- single tin adatom at an A-type step, with its square microfacet, on Pt(111): transition-state theory on RPBE with PBEsol's prefactor (remark: the same calculation in r2SCAN+rVV10 missed its lab check on barriers) rate per path of hopping on the terrace (25 °C) 2.2e+09 s⁻¹, rate per path of hopping on the terrace (100 °C) 8.4e+09 s⁻¹, rate per path of hopping on the terrace (250 °C) 3.9e+10 s⁻¹
- a single Au adatom at an A step (with a square microfacet) of Rh(111): transition-state theory on r2SCAN+rVV10 with PBEsol's prefactor (remark: this method missed its lab check on barriers; the slab's magnetism may be an artefact; only a scale, as the barrier is under 3 kT) rate per path of hopping on the terrace (250 °C) 5.8e+10 s⁻¹, rate per path of hopping on the terrace (400 °C) 1.1e+11 s⁻¹
- Pt adatom at a close-packed Ag(100) step: transition-state theory on RPBE with r2SCAN+rVV10's prefactor (remark: the same calculation in r2SCAN+rVV10 missed its lab check on barriers; the adatom is metastable, as it's lower once it enters or rearranges the surface) rate per path of hopping on the terrace (25 °C) 0.00025 s⁻¹, rate per path of hopping on the terrace (100 °C) 0.41 s⁻¹, rate per path of hopping on the terrace (250 °C) 1900 s⁻¹, rate per path of hopping on the terrace (400 °C) 200000 s⁻¹
- a single W adatom at an A step (with a square microfacet) of Ir(111): transition-state theory on RPBE with r2SCAN+rVV10's prefactor (remark: the same calculation in r2SCAN+rVV10 missed its lab check on barriers) rate per path of hopping on the terrace (25 °C) 59 s⁻¹, rate per path of hopping on the terrace (100 °C) 8400 s⁻¹, rate per path of hopping on the terrace (250 °C) 2.4e+06 s⁻¹, rate per path of hopping on the terrace (400 °C) 5.5e+07 s⁻¹
- a single Co adatom at an A step (with a square microfacet) of Au(111): transition-state theory on RPBE with r2SCAN+rVV10's prefactor (remark: the same calculation in r2SCAN+rVV10 missed its lab check on barriers) rate per path of hopping on the terrace (25 °C) 2e+10 s⁻¹, rate per path of hopping on the terrace (100 °C) 4.9e+10 s⁻¹